First-principles data

lanthanum-doped wurtzite AlN (16.7% of cation sites), (0001) film, ε_xx = ε_yy = -3%, single SQS cell (Al40La8N48) / r2SCAN+rVV10 (remark: not checked against measurements) / longitudinal sound speed along c at open circuit 9.07 km/s
layered hexagonal AlN doped with 8.33 cat% Sc, held flat, epitaxially strained to the (0001) plane of the wurtzite phase at 0% biaxial strain, single Al44Sc4N48 SQS / HSE06 on r2SCAN+rVV10 geometries (remark: not checked against measurements) / energy relative to the wurtzite film 375.8 meV per formula unit
AlMe3 adsorbed on chlorinated rutile TiO2(110), with 2.6 terminal Cl and 2.6 bridging Cl per nm², associative (non-dissociative) adsorption at 0.87 nm⁻² / r2SCAN+rVV10 (remark: not checked against measurements; depends on the slab's thickness; at best metastable, as a reacted form is lower in r2SCAN+rVV10) / adsorption energy (against half a free Al2Me6 molecule) -0.62 eV
wurtzite AlN (space group P63mc), B on Al's site, in its lowest form at each charge / HSE06 (remark: not checked against measurements) / relaxation volume (charge +1, Fermi level at the valence band top) -4.7 Å³ / relaxation volume (charge +1, Fermi level at the conduction band bottom) 2.3 Å³ / slope of the formation energy with tensile biaxial strain in the (001) plane (charge +1, Fermi level at the valence band top) 169 meV/% / slope of the formation energy with tensile strain under uniaxial stress along [100] (charge +1, Fermi level at the valence band top, minimum over orientations) 35 meV/% / slope of the formation energy with tensile strain under uniaxial stress along [100] (charge +1, Fermi level at the valence band top, maximum over orientations) 110 meV/%
In-Ga-Zn oxide (amorphous, 5:1:3 metal atomic ratio), O atom (bonded to 4 In at 2.11 to 2.24 Å), defect-free quenched configuration #1 / LAK on r2SCAN geometries (remark: such values missed their lab check; a learned potential made the glass; the sign means little, as η is near 1) / quadrupole coupling C_Q of ¹⁷O 1.65 MHz
TiN (space group Fm-3m), in shear on (111) along [-1-12], other stresses relaxed / r2SCAN / strain energy (at 1.4% shear strain) 1.3 meV/atom / strain energy (at 3.5% shear strain) 7.9 meV/atom / strain energy (at 7% shear strain) 30.6 meV/atom / strain energy (at 10.5% shear strain) 66.4 meV/atom / strain energy (at 14% shear strain) 113.3 meV/atom
gaseous GaCl2(NHtBu), name: (tert-butylamido)dichlorogallium / ωB97M-V//ωB97X-D3(BJ) (remark: the ion is at best metastable) / change in the cation's energy on relaxing from the neutral's geometry -0.47 eV
the aqueous equilibrium [TaO(OH)4(H2O)]⁻ + C4H6O6 ⇌ [Ta(C4H3O6)(OH)3]⁻ + 3 H2O, ligand, in any protonation state: L-tartrate / r2SCAN-D4/SMD//B3LYP-D4 with no outer waters (remark: not checked against measurements, and ωB97M-V/SMD's mean absolute error on binding constants is 8.1 log units) / log10 of the equilibrium constant at 25 °C 18.6
BH3* dissociation to BH2* + H* on O/Mo(110) with 8.0 O atoms/nm², simulation cell of 1.12 nm² in the surface plane / RPBE//rev-vdW-DF2 / reverse activation barrier from the separately adsorbed products 0.34 eV / energy of the transition state less that on the clean surface, both relative to the gas 0.88 eV
In-Ga-Zn oxide (amorphous, 4:2:3 metal atomic ratio), O atom (bonded to 3 In; to 4 In without the defect; 2.99 Å from the defect) at an O vacancy (charge +2; the missing O was bonded to 2 In, 1 Ga and 1 Zn; nearest metals Ga at 2.1 Å, In at 2.4 Å, In at 2.5 Å, Zn at 2.7 Å and In at 3.0 Å) / r2SCAN (remark: such values missed their lab check; a learned potential made the glass) / quadrupole coupling C_Q of ¹⁷O -3.47 MHz / field-gradient asymmetry η 0.87
gas-phase dissociation Y(vinyl)Cl2 → Y(vinyl)Cl + Cl / ωB97M-V//ωB97X-D3(BJ) (remark: not checked against measurements) / bond dissociation energy at 0 K 5.42 eV
amorphous HfO2 with 6.7 OH per nm², tetrakis(dimethylamido)hafnium adsorbed on a full inhibitor layer of methoxytrimethylsilane (bound by SiMe3(OMe) + H* → SiC3H9* + CH4O; 2.5 per nm²), 1.19 nm² cell / r2SCAN+rVV10 (remark: not checked against measurements; one patch of a glass that a learned potential made) / molecular adsorption energy (negative if bound) -0.89 eV